| crystal | space group | method | result | experimental value |
|---|---|---|---|---|
| orthorhombic Li₂NiSiO₄ | Fmm2 | r²SCAN+U | mean atomic volume 10 Å³/atom | - |
| ScNiIn2 | Cmcm | r2SCAN meta-GGA | mean atomic volume 19 Å³/atom | - |
| Li6NBr3 | P21/c | HSE06 hybrid DFT | calculated E_g (direct) 3.48 eV | - |
| K(AsF6)Kr2 | Fm-3m | r2SCAN meta-GGA | mean atomic volume 20 Å³/atom | - |
| tetragonal KNaO₂ | I4₁22 | r2SCAN meta-GGA | calculated electronic band gap 1.2 eV | - |
| orthorhombic PbCl₂ | - | DD-RSH-CAM with spin-orbit coupling | calculated energy by which the lowest direct gap exceeds the band gap with the DD-RSH-CAM functional 0.18 eV | - |
| orthorhombic Na₅Fe₃O₈ | Cmm2 | r²SCAN+U | crystallographic density D_x 4.00 g cm⁻³ | - |
| orthorhombic Zn₂VN₃ | Cmc2₁ | r2SCAN meta-GGA | mean atomic volume 11 Å³/atom | - |
| rhombohedral Rb₃WO₃F₃ | R3 | r²SCAN+rVV10 | net spin moment 0.0 μB/atom | - |
| orthorhombic Ta₃CP | Cmcm | r2SCAN meta-GGA | crystallographic density D_x 14.02 g cm⁻³; cohesive energy 7.73 eV per atom; density of states at the Fermi level 0.479 per eV per atom | - |
| hexagonal GdPdHg | P6̄2m | r2SCAN meta-GGA | modulus of rigidity (G) 25 GPa; Young's modulus E 68 GPa | - |
| monoclinic RbOH·3H₂O | Pm | r2SCAN meta-GGA | crystallographic density D_x 2.38 g cm⁻³; ΔE vs. competing phases 17 meV/atom; cohesive energy 3.53 eV per atom | - |
| cubic Cs₂PbHgF₆ | Fm3̄m | r²SCAN+rVV10 | crystallographic density D_x 6.40 g cm⁻³; ΔE vs. competing phases 7 meV/atom; cohesive energy 3.56 eV per atom | - |
| triclinic Mn₂Fe₆O₁₁ | P1 | r²SCAN+rVV10 | calculated electronic band gap 0.3 eV | - |
| orthorhombic PbAl₂O₄ | Ama2 | r2SCAN meta-GGA | E_f -2.7 eV per atom | - |
| Na2TiO3 | C2/c | HSE06 hybrid DFT | E_f -2.5 eV per atom | Na2TiO3 (A): formation enthalpy -2.7226 eV/atom (298 K) |
| monoclinic Rb₂HfS₃ | C2/m | DFT (PBE) | E_f -1.4 eV per atom | - |
| trigonal RbFeIO₆ | P312 | r2SCAN meta-GGA | crystallographic density D_x 4.34 g cm⁻³; ΔE vs. competing phases 12 meV/atom; cohesive energy 3.66 eV per atom | - |
| rhombohedral Ni₂(BO₃)(BrO₃) | R3 | r²SCAN+U | mean atomic volume 10 Å³/atom | - |
| cubic SrCeF₆ | Fm3̄m | r2SCAN meta-GGA | crystallographic density D_x 2.95 g cm⁻³; cohesive energy 5.41 eV per atom | - |
| orthorhombic NaCeTi₂O₆ | Pmc2₁ | DFT (PBE) | E_f -3.0 eV per atom | - |
| Li2MoO4 | Fd-3m | HSE06 hybrid DFT | calculated E_g (direct) 5.49 eV | - |
| Ac2SeS2 | Pnma | r²SCAN+D4 | E_f -2.5 eV per atom | - |
| rhombohedral TlLaSe₂ | R3̄m | HSE06, on r²SCAN+rVV10's cells | derivative of the HSE06 energy gap with respect to ln V 5.23 eV; pressure coefficient of the HSE06 band gap -127.6 meV per GPa | - |